gaseous PdCp(allyl) (name: (allyl)(cyclopentadienyl)palladium) was studied in ωB97M-V//ωB97X-D3(BJ), where its E(cation//cation) − E(cation//neutral) equals -0.27 eV.
Within r²SCAN on HSE06 geometries, As_N in wurtzite AlN in P63mc (charge +3, spin 1/2, about C1 symmetry, nucleus: N with 4 Al at 1.83 to 1.92 Å, 3.19 Å from the atom with the most spin, mean of 2 alike) (remark: in a test radical the isotropic part was over 25% off the all-electron value) is found to have an a_iso(¹⁴N) of 11.1 MHz and an axial part b of the ¹⁴N hyperfine interaction (A∥ = a_iso + 2b) of 4.47 MHz.
Within r²SCAN on PBEsol geometries, a random distribution of Al on the Mo sublattice of Mo2N in I41/amd (Mo-site fraction 18%, overall site fraction 12.0/100) (remark: the perfect host distorts too; even the perfect host changes shape in PBEsol, so it may not keep this structure) is found to have an approximate Mo share of the projected DOS at the Fermi level of 93 %, an approximate N share of the projected DOS at the Fermi level of 7 % and an approximate Al share of the projected DOS at the Fermi level of 1 %.
Within scalar-relativistic r²SCAN, the yttrium–tellurium neutral-atom pair in isolation (most stable electronic state found within the spin-unrestricted approach) is found to have a 2M_S at R = 0.35 Å of 3, a 2M_S at R = 0.4 Å of 1, a 2M_S at R = 0.45 Å of 1, a 2M_S at R = 0.5 Å of 5, a 2M_S at R = 0.6 Å of 1 and a 2M_S at R = 0.7 Å of 1.